First-principles data

crystal & case & functional & remark & activation barrier (from the adsorbed state) [eV] \\
\hline
bare TiN(100) & reaction [C5H7O2]* + Ru(cymene)(chd) → [C5H7O2]Ru(cymene)* + chd (Ru(cymene)(chd) = (1,3-cyclohexadiene)(p-cymene)ruthenium) at a full inhibitor layer of acetylacetone (enol) (bound by Hacac → C5H7O2* + ½ H2; 3.4 per nm²), 1.78 nm² cell & optB88-vdW//r2SCAN+rVV10 & not checked against measurements; from a constrained structure, not a true saddle; its electronic state is in doubt & 5.52 \\